Simulation summary

r2SCAN+rVV10 run on NdTlSb2 (space group Pmmn, orthorhombic), spin-paired calculation finished: average volume per atom = 31.1 Å³/atom
r2SCAN run on Li2YScO4 (space group P2/c, monoclinic) finished: formation energy per atom = -3.18 eV atom⁻¹
r2SCAN+U run on MnZrCl6 (space group R3, rhombohedral) finished: theoretical density = 2.70 g/cm^3, signed distance to the hull of all other phases (positive above) = -9 meV/atom
PBE run on La2ZnPdO6 (space group P21/c) finished: average volume per atom = 12.8 Å³/atom
HSE06 run on NaTlRe2O8 (space group I-4) finished: calculated bandgap = 3.94 eV
r2SCAN+rVV10 run on AlGeSe (space group R-3m, rhombohedral) finished: formation energy per atom = -0.57 eV atom⁻¹
HSE06 (with PBE's spin-orbit coupling added) run on PbLuO2F (space group Pnma), gap: HSE06, wavelength: 589, thickness: 500 finished: calculated lowest direct gap minus fundamental gap (SOC included) = 0.23 eV
HSEsol run on KNa2Be3Sb3 (space group P-6m2) finished: formation energy per atom = -0.28 eV atom⁻¹
r2SCAN run on LuMgAl (space group P-62m, hexagonal), spin-paired calculation finished: average volume per atom = 22.4 Å³/atom
r2SCAN+rVV10 run on ScTeI (space group R3m, rhombohedral) finished: magnetic moment per atom = 0.00 μB/atom
PBE run on Li2TiO3 (space group C2/m) finished: magnetic moment per atom = 0.00 μB/atom
r2SCAN+U run on K2NaNi3O6 (space group C2/m, monoclinic) finished: average volume per atom = 11.1 Å³/atom